DFT results

1. Ta2Si3C5 [R3m], neutral V(Si) defect (site 1 of 3), 40-atom cell: DFT (PBEsol) average outward breathing displacement of the defect's nearest neighbours 0.175 Å, largest atomic shift in the host crystal 0.193 Å
2. In5AlSb6 [Pmm2], neutral In vacancy (site 2 of 3), 24-atom cell: DFT (PBEsol) average outward breathing displacement of the defect's nearest neighbours -0.442 Å, largest atomic shift in the host crystal 0.532 Å
3. GeSiC2 [R3m], neutral Ge-on-C antisite (next to 1 Ge and 3 Si), 28-atom cell: DFT (PBEsol) average outward breathing displacement of the defect's nearest neighbours 0.271 Å, largest atomic shift in the host crystal 0.274 Å
4. Hf2CSn MAX phase, neutral V(Sn) defect, 32-atom cell: DFT (r2SCAN) average outward breathing displacement of the defect's nearest neighbours -0.016 Å, largest atomic shift in the host crystal 0.063 Å
5. Hf3ZrO8 [Pmm2], neutral Hf vacancy (site 1 of 2), 24-atom cell: DFT (PBE) (remark: doubtful) average outward breathing displacement of the defect's nearest neighbours 0.165 Å, largest atomic shift in the host crystal 0.281 Å
6. SnPt2Se6 [P-3m1], neutral Sn(Pt) defect, 36-atom cell: r2SCAN+D3(BJ) average outward breathing displacement of the defect's nearest neighbours 0.161 Å, largest atomic shift in the host crystal 0.185 Å
7. ScGaAl2N4 [P3m1], neutral Al-on-Ga antisite, 32-atom cell: DFT (PBEsol) average outward breathing displacement of the defect's nearest neighbours -0.046 Å, largest atomic shift in the host crystal 0.048 Å
8. ordered Sn0.25Ge0.625Si0.125 [R3m], neutral V(Ge) defect (site 1 of 5), 32-atom cell: DFT (PBEsol) average outward breathing displacement of the defect's nearest neighbours -0.547 Å, largest atomic shift in the host crystal 1.921 Å